When the (100) MgZn2SSe2 surface in I-4m2 (7.9 Å slab) is calculated with HSE06, the theoretical band gap is 3.3 eV. We ran MACE-MPA-0 (machine-learned potential) on Mg2CdZn3S6 in P31m and found that its volume is 22 Å³ per atom. When the neutral Vac(V) defect in VAu in P4/nmm (periodic cell with 32 atoms) is calculated with HSE06, the density of states within about 0.4 eV of the Fermi level is 0.615 states/eV per atom. We ran HSE06 on the Zn(Pd) defect (4-fold site) in YPd3Al2 in P6_3/mmc (1-in-24 replacement) and found that its density of states within about 0.4 eV of the Fermi level is 0.351 states/eV per atom.